[a mean-field microkinetic model on RPBE//rev-vdW-DF2 (worse than guessing on published processes)] thermal ALD cycle Rh(CH2CHCH2)3/purge/O3/purge/H2/purge for Rh growth on Rh(111), doses: 10 Pa for 2 s then 100 Pa for 10 s then 100 Pa for 10 s, with 5 s purges (remark: this model missed its lab check; depends on steps whose barriers are unknown; the model has no sink for the precursor's carbon, so any that stays limits growth; no growth of Rh; that may be false, as this functional puts deposition too far uphill): net growth per cycle (GPC) of Rh at 100 °C = 0.00 atoms/nm², net growth per cycle (GPC) of Rh at 200 °C = 0.00 atoms/nm², net growth per cycle (GPC) of Rh at 300 °C = 0.00 atoms/nm², net growth per cycle (GPC) of Rh at 400 °C = -0.14 atoms/nm²